DFT results

formula  space group  theory  enthalpy of mixing ΔH_mix from the Fm-3m end members PbSe and MgSe [meV/atom]
MgPbSe2  P4/mmm  PET-OMAD-S (machine-learned potential)  115.5